First-principles data

At the r2SCAN level, Co substituting for Cu (site 3 of 3) in Pt6Cu5Al [C2/m] (1 in 15) shows a mean density of states in a window of roughly ±0.4 eV centred on E_F of 0.547 states/eV per atom, a degree of spin polarisation around E_F of -8.18 %, a M_tot per cell of 2.911 Bohr magnetons and a largest single-site spin moment (m_max) of 2.267 Bohr magnetons. According to OFR2, tetragonal Al2PtRhLa [P4/nmm] has a mean density of states in a window of roughly ±0.2 eV centred on E_F of 0.556 states/eV per atom. At the PBEsol level, orthorhombic Cu3Hf [Pmmn] shows a mean density of states in a window of roughly ±0.4 eV centred on E_F of 0.459 states/eV per atom. According to SevenNet-0 (machine-learned potential), the (101) face of tetragonal AuZr [P4/nmm] (12.2 Å film) has an E_surf of 1.53 J/m². According to r2SCAN, triclinic In4Ag4Te7Se [P1] (remark: doubtful: the gap is so narrow that the bands may be inverted) has an electron band mass of 0.05 m_e. At the HSE06 level, tetragonal PbSr4Se5 [I4/m] shows a V/N of 30.6 Å³/atom. At the r2SCAN+rVV10 level, the (110) face of tetragonal AlIrSc2 [P4/mmm] (7.0 Å film) (remark: doubtful: it includes the strain energy of another functional's geometry) shows an E_surf of 1.74 J/m². According to HISS+SOC, the (0001) face of rhombohedral Al2Ga2Rh3 [R-3m] (13.5 Å film) (remark: doubtful) has a vacuum work function of 4.68 eV. At the HSE06 level, monoclinic Al5Ga3PAs7 [Pm] shows a theoretical largest E_g near the Fermi energy of 2.011 eV and a theoretical energy of the lowest unoccupied state relative to the highest occupied state of 2.011 eV. According to PET-OMAD-S (machine-learned potential), monoclinic AuAg3Ca2Si2S8 [P2] has a highest Gamma-point phonon wavenumber of the calculated cell of 531.0 1/cm. At the PBEsol level, tetragonal Zn4SSeTe2 [I-42m] shows a lattice parameter a of 5.798 Å, a lattice parameter c of 11.53 Å, a volumetric mass density of 5.380 g/cm3, a ⟨d_NN⟩ of 2.436 Å and an average distance d_avg from Te to the 4 nearest atoms of 2.592 Å. At the r2SCAN level, a (110) film of RhZn (about 10 Å thick, with Ag for the outermost Rh) shows a mean density of states in a window of roughly ±0.2 eV centred on E_F of 0.410 states/eV per atom. According to MACE-MPA-0 (machine-learned potential), scandium replacing molybdenum (6-fold site) in tetragonal Mo3B2 [P4/mbm] (1 in 18) has a substitution energy of -0.76 eV. At the LDA level, the (010) surface of CoNiCu4 [Cm] (3.7 Å film) (remark: doubtful: it includes the strain energy of another functional's geometry) shows an E_surf of 2.80 J/m². According to HSE06, the (11-20) face of rhombohedral NiCoFe2 [R3m] (4.9 Å film) (remark: doubtful: it includes the strain energy of another functional's geometry) has an E_surf of 1.75 J/m². At the LDA level, the (101) face of tetragonal CrTi2 [I4/mmm] (8.7 Å film) shows a vacuum work function of 3.45 eV. At the rev-vdW-DF2 level, aluminum replacing tantalum (site 2 of 2) in 6R-tantalum(IV) sulfide (1 in 8) shows a mean density of states in a window of roughly ±0.4 eV centred on E_F of 0.412 states/eV per atom. At the r2SCAN level, rhombohedral Ru2BiScO6 [R3] (remark: doubtful: the average over energy may be far from the value at the Fermi level itself, and can even change the other way) shows a mean density of states in a window of roughly ±0.4 eV centred on E_F of 0.658 states/eV per atom. According to optB88-vdW, substitutional gold in gray antimony (Sb) (1.85% Au) has a mean density of states in a window of roughly ±0.4 eV centred on E_F of 0.252 states/eV per atom. According to HSE06, tungsten replacing scandium in hexagonal Sc2AsSe [P63/mmc] (1 in 16) has a mean density of states in a window of roughly ±0.4 eV centred on E_F of 0.295 states/eV per atom. According to PBEsol, copper replacing silver (site 1 of 3) in tetragonal Ag6SrAs2 [P4/mmm] (1 in 24) has a mean density of states in a window of roughly ±0.4 eV centred on E_F of 0.318 states/eV per atom. According to PBEsol, lead replacing aluminum (next to 6 Al, 4 Co and 4 Cu) in tetragonal Al5Cu2Ni2Co [P4mm] (1 in 20) has a mean density of states in a window of roughly ±0.4 eV centred on E_F of 0.368 states/eV per atom, a degree of spin polarisation around E_F of -1.38 % and a largest single-site spin moment (m_max) of 0.524 Bohr magnetons. At the BLYP level, the (100) face of triclinic CoLaN3 [P-1] (4.0 Å film) shows a valence band maximum below the vacuum level of 2.56 eV. At the LDA level, antiperovskite InLa3O [Pm-3m] shows a mean density of states in a window of roughly ±0.4 eV centred on E_F of 0.735 states/eV per atom.